Calculated properties

r2SCAN+D3(BJ)-ATM predicts that Ba2SrTiSn2O9 (P-3m1) (remark: doubtful: the cell and its end members may not have kept one structure) has a formation energy referenced to the P-3m1 phases of Ba3TiSn2O9 and Sr3TiSn2O9 of 3.405 meV/atom.